Calculated properties

formula; method; remark; result
P-421c Pd4Se(100) on Fm-3m SrF2(110); r2SCAN+rVV10; this method failed a lab check: work of separation; interfacial work of separation 0.736 J/m²
interface between Mg₃Ca and a-Al₂O₃; r2SCAN with HSE06 band edges; "a learned potential made the glass; doubtful"; Φ_Bp 5.04 eV